Q: What does DFT (PBEsol) give for the F_O defect (next to 2 Ir and 1 W) in IrWO5 [Amm2, No. 38] (site fraction 1/20)?
A: The density of states within about 0.4 eV of the Fermi level is 0.332 states/eV per atom.

Q: What does AM05 give for MnMo11Ru4C8N8 [P3m1, No. 156]?
A: The density of states within about 0.4 eV of the Fermi level is 0.563 states/eV per atom.

Task: estimate the DFT (r2SCAN) result for TaPd14Cu [P4/mmm, No. 123].
Answer: density of states within about 0.4 eV of the Fermi level 0.948 states/eV per atom

Task: estimate the r2SCAN+rVV10 result for the neutral V_N defect (site 1 of 3) in ZrNb2N3 [P-6m2, No. 187] (48-atom simulation cell).
Answer: density of states within about 0.4 eV of the Fermi level 0.320 states/eV per atom

Task: estimate the r2SCAN+SOC result for Fe substituting for Cr in VCr2AlB4 [Pmmm] (1 in 8).
Answer: density of states within about 0.4 eV of the Fermi level 0.365 states/eV per atom

Q: What does hybrid DFT (HSE06) give for the Li_Cu defect in Pt2CuAl [Pmmm, No. 47] (site fraction 1/8)?
A: The density of states within about 0.4 eV of the Fermi level is 0.193 states/eV per atom.

Task: estimate the DFT-LDA result for Y3Zn2Ga [P4/mmm].
Answer: density of states within about 0.4 eV of the Fermi level 0.806 states/eV per atom

Task: estimate the optB88-vdW result for BaAg2Ga3 [P6/mmm, No. 191].
Answer: density of states within about 0.4 eV of the Fermi level 0.383 states/eV per atom